Ti8C4NO3 [R-3m] by HSE06 hybrid DFT => DOS near EF (about ±0.4 eV) 0.303 states/eV per atom
CaCu3Si4O12 [Im-3] by DFT (PBEsol) => cell volume per atom 8.4 Å³/atom
hexagonal LaAuGe [No. 187] by DFT (PBEsol) => DOS near EF (about ±0.4 eV) 0.671 states/eV per atom
ScZnCrO4 [Imma], S substituting for O (next to 2 Cr, 1 Sc and 1 Zn), 1 in 16 by DFT (PBEsol) => a 5.917 angstrom, b 6.177 angstrom, c 8.591 angstrom, ⟨d⟩ from the doped site to its 4 NNs 2.320 angstrom, relative change in volume per atom 3.369 %
trigonal SrCa₂Te₃ [No. 164] by HSE06 hybrid DFT => calculated largest energy gap near the Fermi level 2.357 eV, calculated E_LUMO − E_HOMO 2.357 eV
(112̄0)-oriented trigonal La₂Pt₃NiIn₂ surface [No. 156], 4.6 Å thick layer by DFT (PBEsol) => E_surf 1.07 J/m^2
orthorhombic TiTaNi₂Si₂ [No. 38], neutral vacant Ti site (Va_Ti), calculated in a cell of 24 atoms by DFT (PBEsol) => DOS near EF (about ±0.4 eV) 0.697 states/eV per atom
(001)-oriented tetragonal Ta₃W₄ surface [No. 139], 11.3 Å thick layer by HSE06 hybrid DFT => DOS near EF (about ±0.2 eV) 0.636 states/eV per atom
tetragonal Ba₂GeTe₂F₂ [No. 115], substitutional Sb on the Te site (Sb_Te), 1 in every 8 substituted by r2SCAN+SOC (remark: doubtful: it includes the strain energy of another functional's geometry) => substitution energy E_sub 1.32 eV
ScAg3AsPO8 [Cm] by SevenNet-l3i5 (machine-learned potential) => formation energy -1.57 eV atom⁻¹
monoclinic BiSb₅Se₆Te₃ [No. 8], two-dimensional structure, 1 ML by rVV10 => cleavage energy Ecl 0.43 J/m^2
(101)-oriented tetragonal Ge surface [No. 136], 9.7 Å slab, dangling bonds saturated with H by DFT-LDA => ionisation energy 5.10 eV
trigonal Ir₂Rh₇ [No. 162] by PET-OMat-S (machine-learned potential) (remark: without LO-TO splitting) => maximum zone-center phonon frequency (no LO-TO splitting) 217 cm⁻¹
Ag8Ga [I4/mmm] by DFT-LDA => DOS near EF (about ±0.4 eV) 0.279 states/eV per atom
AuAg5In2 [Pbam], Cd substituting for Ag (site 3 of 3), 1 in 20 by DFT (PBEsol) => DOS near EF (about ±0.4 eV) 0.281 states/eV per atom
(110)-oriented orthorhombic Y₂InN surface [No. 63], 10.3 Å thick layer by HISS => DOS near EF (about ±0.2 eV) 0.530 states/eV per atom
tetragonal Pd₂AuGa₂ [No. 127], substitutional Cd on the Au site (Cd_Au), 1 in every 6 substituted by rev-vdW-DF2 (remark: doubtful: it includes the strain energy of another functional's geometry) => substitution energy E_sub -0.12 eV
Mg4SnGeO8 [Cm] by DFT (PBEsol) => cell volume per atom 10.1 Å³/atom
(101)-oriented tetragonal Sc₅RhGa₄ surface [No. 123], 12.9 Å thick layer by HSE12 (remark: doubtful) => DOS near EF (about ±0.2 eV) 0.256 states/eV per atom
(001)-oriented orthorhombic BaNiSi surface [No. 64], 11.3 Å thick layer by r2SCAN meta-GGA => DOS near EF (about ±0.2 eV) 0.790 states/eV per atom
PtNi3GeSi3 [R3], Pd substituting for Pt, 1 in 4 by MACE-MPA-0 (machine-learned potential) => substitution energy E_sub 0.09 eV
tetragonal Cs₂Rb₂OBr₂ [No. 139], substitutional S on the O site (S_O), 1 in every 5 substituted by DFT-LDA (remark: doubtful: it includes the strain energy of another functional's geometry) => substitution energy E_sub 1.35 eV
rhombohedral Sr₄HfO₆ [No. 167], neutral vacant Sr site (Va_Sr) (6-fold site), 44-atom supercell, referenced to the pure elements by PET-OMat-S (machine-learned potential) => formation enthalpy 5.73 eV
(100)-oriented tetragonal LaNiGa₃ surface [No. 119], 6.3 Å thick layer by HISS+SOC => calculated band gap Eg 0.00 eV